DFT results

formula & system & functional & remark & result \\
\hline
adsorbed silicon atoms on the Al/Cu-terminated η2-CuAl(001) surface, indexed with b < c < a & surface cell area 1.23 nm² & r2SCAN+rVV10//rev-vdW-DF2 & not checked against measurements; at best metastable in rev-vdW-DF2 & mean formation energy per adsorbate (16.2 per nm², against SiH4(g) and H2(g)) 0.10 eV; mean formation energy per adsorbate (17.0 per nm², against SiH4(g) and H2(g)) 0.12 eV \\
CH₃CH(CH₂)CH₃ on RuAl(110) with mixed Al/Ru termination & surface cell area 1.01 nm² & optB88-vdW//rev-vdW-DF2 & not checked against measurements & mean formation energy per adsorbate (1.0 per nm², against CH4(g) and H2(g)) 1.89 eV; mean formation energy per adsorbate (2.0 per nm², against CH4(g) and H2(g)) 1.85 eV; mean formation energy per adsorbate (3.0 per nm², against CH4(g) and H2(g)) 1.88 eV; mean formation energy per adsorbate (3.9 per nm², against CH4(g) and H2(g)) 1.93 eV; mean formation energy per adsorbate (4.9 per nm², against CH4(g) and H2(g)) 2.26 eV \\
Ni₂Al₃(10-11)-Al surface carrying an atomic H adlayer & surface cell area 1.21 nm² & r2SCAN+rVV10//rev-vdW-DF2 & not checked against measurements & mean formation energy per adsorbate (0.8 per nm², against H2(g)) -0.48 eV; mean formation energy per adsorbate (4.1 per nm², against H2(g)) -0.36 eV; mean formation energy per adsorbate (10.8 per nm², against H2(g)) -0.23 eV; mean formation energy per adsorbate (12.4 per nm², against H2(g)) -0.24 eV \\
adlayer of MeCp on Al-terminated D023-ZrAl3(110) & surface cell area 2.45 nm² & rev-vdW-DF2 & not checked against measurements; lies above a mixture of thinner and denser layers in rev-vdW-DF2 & mean formation energy per adsorbate (3.3 per nm², against CH4(g) and H2(g)) 5.64 eV \\
an adlayer of atomic Al on Rh(100) & 1.16 nm² cell & rev-vdW-DF2 & not checked against measurements & mean formation energy per adsorbate (12.0 per nm², against Al(s)) -1.51 eV; mean formation energy per adsorbate (13.8 per nm², against Al(s)) -1.39 eV \\
Al(CH₃)* on Al/Cu-terminated θ-CuAl₂(101) & surface cell area 1.41 nm² & r2SCAN+rVV10//rev-vdW-DF2 & not checked against measurements & mean formation energy per adsorbate (10.7 per nm², against Al(s), CH4(g) and H2(g)) 0.43 eV \\